crystal & case & theory & remark & enthalpy minus the summed enthalpies of the isolated reactants, all at 298 K [kJ/mol] \\
\hline
reactant complex of the gas-phase oxygen transfer Ru(cymene) + N2O → RuO(cymene) + N2 & triplet; cymene: p-cymene & ωB97M-V//ωB97X-D3(BJ) (ωB97X-V for some structures) & not checked against measurements & -86.8 \\
the product complex of the gas-phase protolysis Rh(EtCp)(chd) + HI → Rh(chd)I + EtCpH & singlet; EtCpH: 1-ethylcyclopentadiene, chd: 1,3-cyclohexadiene & ωB97M-V//ωB97X-D3(BJ) & not checked against measurements & -47.6 \\